Q: What does r²SCAN give for tetragonal PdWTi₂ (P4/mmm)?
A: The E_f is -0.35 eV/atom.

Task: estimate the r2SCAN+U result for monoclinic TcW₈Al₇O₃₂ (Cm).
Answer: E_f -2.56 eV/atom

Q: What does r²SCAN give for ZrAl3-type InPd₃ (I4/mmm)?
A: The E_f is -0.50 eV/atom.

Task: estimate the r²SCAN result for hexagonal Sn₅TiU₃ (P6₃/mcm).
Answer: E_f -0.33 eV/atom

Q: What does r²SCAN give for orthorhombic Y₄Se₃ (Cmmm)?
A: The E_f is -1.70 eV/atom.

Task: estimate the r²SCAN result for monoclinic potassium hexafluoroyttrate (P2₁/c).
Answer: E_f -3.58 eV/atom

Q: What does r2SCANh give for YBi24Ga7O48 (Cm)?
A: The E_f is -1.44 eV/atom.

Task: estimate the HSE06+D3 result for Cd4TeS3 (Pmm2).
Answer: E_f -0.65 eV/atom

Q: What does r²SCAN give for orthorhombic Ga₃Zr₄Ge (Pmm2)?
A: The E_f is -0.79 eV/atom.

Q: What does r²SCAN give for rhombohedral Al₄Ti₂C₅ (R-3m)?
A: The E_f is -0.42 eV/atom.

Q: What does r2SCAN+rVV10 give for hexagonal Mo₃InS₃ (P6₃/m)?
A: The E_f is -0.61 eV/atom.

Task: estimate the r²SCAN result for Sr2Ir3O8 (R-3m).
Answer: E_f -1.59 eV/atom

Q: What does r2SCAN+rVV10 give for orthorhombic RhNbGe (Pnma)?
A: The E_f is -0.69 eV/atom.

Q: What does r²SCAN give for cubic AlBe₄Ir (F-43m)?
A: The E_f is -0.63 eV/atom.

Task: estimate the r²SCAN result for NiIn12V3O28 (Imm2).
Answer: E_f -1.86 eV/atom

Q: What does r²SCAN give for cubic InFe₆₄Si₆₃ (Pm-3m)?
A: The E_f is -0.25 eV/atom.